Calculated properties

A neutral In antisite on the Al site (In_Al) in ordered In₀.₂₅Ga₀.₂₅Al₀.₅N in P4̄2m (calculated in a cell of 32 atoms) was studied in HSE06, where its calculated widest gap near the Fermi level equals 2.896 eV.
CaGa$_{2}$Si$_{2}$ in #139 was studied in PBE, where its volume equals 20.1 Å³/atom.
the Sc$_{2}$VN$_{3}$(10$\bar{1}$0) surface in #164 (slab thickness = 8.0 Å) was studied in PET-MAD-S 1.6 (machine-learned potential), where its surface energy equals 2.69 J/m2.
the zinc blende gallium(III) nitride(110) surface (slab thickness = 11.3 Å) was studied in PBE, where its mean distance to the nearest neighbour equals 1.933 Å, its distance between the film's outermost nuclei equals 9.717 Å and its shortest distance between two atoms equals 1.862 Å.